Simulation summary

Crystal	Space group	Case	Theory	Result	experimental value
Ba2ZrReO6	I4/mcm	-	r²SCAN	density 7.68 g/cm³; energy above competing phases 23 meV/atom; cohesive energy 6.38 eV/atom	-
BaS·8H<sub>2</sub>O	#38	-	r²SCAN	density 2.42 g/cm³; energy above competing phases 38 meV/atom; cohesive energy 3.62 eV/atom	-
CsBr<sub>2</sub>F	#63	-	r²SCAN+rVV10	density 3.75 g/cm³; cohesive energy 2.64 eV/atom	-
MgThF<sub>6</sub>	#148	spin-restricted	r²SCAN+rVV10	density 5.28 g/cm³; cohesive energy 5.84 eV/atom	-
CeIr<sub>2</sub>B<sub>2</sub>C	#139	-	PBE	density 12.05 g/cm³; energy above competing phases -13 meV/atom; cohesive energy 7.17 eV/atom; states at Fermi level 0.54 per eV per atom	-
TlFeCl<sub>3</sub> (thallium iron trichloride)	#65	-	r²SCAN+U+rVV10	density 5.13 g/cm³	-
Mn<sub>2</sub>Co<sub>3</sub>Sb<sub>2</sub>	#160	-	r²SCAN	density 8.69 g/cm³; energy above competing phases 27 meV/atom; cohesive energy 3.82 eV/atom; states at Fermi level 0.30 per eV per atom	-
Ni7Ga	Fm-3m	-	PBE	density 8.92 g/cm³; energy above competing phases 10 meV/atom; cohesive energy 4.62 eV/atom; states at Fermi level 1.39 per eV per atom	-
Ir2BeSi	Fm-3m	-	LDA	density 15.14 g/cm³; states at Fermi level 0.29 per eV per atom	-
baddeleyite titanium dioxide	-	-	r²SCAN	density 4.57 g/cm³; energy above competing phases 41 meV/atom; cohesive energy 6.74 eV/atom	density 4.72 g/cm³ (akaogiite); TiO2 (phase not stated): cohesive energy 1913 kJ/mol, or 6.609 eV per atom (atomisation enthalpy at 298 K)
Cs2CuTaS4	C2	-	r²SCAN+rVV10	density 4.42 g/cm³; energy above competing phases -18 meV/atom; cohesive energy 4.61 eV/atom	-
HSi<sub>2</sub>O<sub>3</sub>Cl	#146	-	optB86b-vdW	density 1.94 g/cm³; energy above competing phases 34 meV/atom	-